{"compound": "NdRbCs2F6", "space_group": "P21/c", "method": "DFT-r2SCAN", "hole effective mass along b [m_e]": 7.9, "m*h,a [m_e]": 8.0, "effective mass of holes along c* [m_e]": 16}
{"compound": "C10H8Cl2O4", "space_group": "P-1", "method": "r²SCAN+rVV10", "hole effective mass at 10° from the normal to the ab plane [m_e]": 6.5, "hole effective mass at 16° from [1−10] [m_e]": 11, "hole effective mass at 9° from [110] [m_e]": 15}
{"compound": "MnNiMg14O16", "space_group": "P4/mmm", "method": "r²SCAN+U", "m* of holes parallel to the (001) plane [m_e]": 30, "hole mass parallel to the c-axis [m_e]": 1.1}
{"compound": "TlPm(SO4)2", "space_group": "C2/m", "method": "DFT-r2SCAN", "hole effective mass at 18° from [10−1] [m_e]": 2.1, "hole effective mass along b [m_e]": 5.2, "hole effective mass at 15° from [101] [m_e]": 5.3}